Simulation summary

monoclinic WO3 (space group P21, monoclinic) by r2SCAN → ion-clamped dielectric constant 5.24, lowest optical phonon frequency at Γ 37 cm^-1, wavenumber of the highest vibrational mode at the Brillouin zone center with TO–LO splitting 1076 cm^-1, mean wavenumber of the polar vibrational modes 128 cm^-1; vs observed: WO3 (P21/c): electronic permittivity 5 (300 K)
rhombohedral Tl4Zr3Se8 (space group R-3m, rhombohedral) by r²SCAN+rVV10 → shear modulus 27 GPa, tensile modulus 69 GPa
monoclinic Na2AgPS4 (space group P21, monoclinic) by r2SCAN → crystallographic density Dx 2.98 g/cc, atomisation energy per atom 3.29 eV per atom
tetragonal AgI, carriers: both by PBEsol, with HSE06's band energies → percentage of n-type resistivity due to acoustic-phonon scattering, rounded to the nearest 5% 0.00 %, electron density-of-states effective mass (HSE06) 0.24 mₑ, hole mobility along the highest-mobility axis (full matrix elements) 47 cm2/V·s, in-plane hole mobility (ab plane of a tetragonal, trigonal or hexagonal crystal) 47 cm2/V·s, c-axis hole mobility (tetragonal, trigonal or hexagonal crystal) 44 cm2/V·s, μ(m*_DOS/m0)^(3/2) for holes 14 cm2/V·s
triclinic NiWO4 (space group P-1, triclinic) by HSE06, on the structure from r²SCAN+U, of the electrons alone, at long wavelengths → optical refractive index 2.074, refractive index anisotropy (Δn) 0.149
orthorhombic Ca2CdSb2 (space group Cmc21, orthorhombic), temperature: 300 by r²SCAN+rVV10 → c-axis lattice thermal conductivity at 300 K from the Boltzmann transport equation with r2SCAN 0.61 W m-1 K-1
cubic HgS2 (space group Pa-3, cubic) by r2SCAN → crystallographic density Dx 6.56 g/cc, energy relative to competing phases 140 meV/atom, atomisation energy per atom 2.14 eV per atom
monoclinic GePN3 (space group Cc, monoclinic), temperature: 300, mass of: Ge, mass: 28.0 by Boltzmann equation in r²SCAN, with Ge's mass set to 28 → orientation-averaged phonon thermal conductivity at 300 K from the Boltzmann transport equation using r²SCAN and a modified mass for one element 63.31 W m-1 K-1, r2SCAN Boltzmann-transport lattice thermal conductivity κl along the best-conducting direction at 300 K after mass substitution on one element 73.15 W m-1 K-1, lattice thermal conductivity along the least conductive direction at 300 K (BTE, r2SCAN, one element's atomic mass modified) 52.72 W m-1 K-1, lattice thermal conductivity anisotropy κ_max/κ_min at 300 K with one element's mass changed (BTE, r2SCAN) 1.39, orientationally averaged lattice thermal conductivity κl at 300 K with monoisotopic elements and mass substitution on one species (Peierls–Boltzmann equation, r2SCAN) 64.06 W m-1 K-1, average frequency-normalised phonon broadening at 300 K from Boltzmann transport in r2SCAN with a modified mass for one element 0.48 %
orthorhombic WMo (space group Cmmm, orthorhombic), (110) face by r2SCAN → γ_surf 3.4 J/m2
monoclinic BaLaScZrO6 (space group P21/m, monoclinic) by LDA → ion-clamped dielectric constant 5.02, lowest optical phonon frequency at Γ 77 cm^-1, wavenumber of the highest vibrational mode at the Brillouin zone center with TO–LO splitting 755 cm^-1, mean wavenumber of the polar vibrational modes 152 cm^-1
rhombohedral CaGe3Se4 (space group R3m, rhombohedral) by B3LYP → calculated minimum direct band gap 2.18 eV, crystallographic density Dx 4.24 g/cc
BeMoOF4 (space group P4/n) by r²SCAN+U+rVV10 → ΔEf -2.9 eV per atom
BeH2 (space group Cmce) by r2SCAN → ΔEf -0.1 eV per atom; vs observed: BeH2 (phase not stated): formation enthalpy -19.05 kJ/mol (298 K)
rhombohedral CaMgMnTi3O8 (space group R3m, rhombohedral) by r2SCAN → bulk elastic modulus 152 GPa
rhombohedral Zr2CTe (space group R-3m, rhombohedral) by PBEsol → bulk elastic modulus 143 GPa
tetragonal ZrNb2N (space group P4/nmm, tetragonal) by anisotropic Eliashberg theory in r²SCAN → anisotropic Migdal–Eliashberg critical temperature Tc calculated with r²SCAN 11.9 K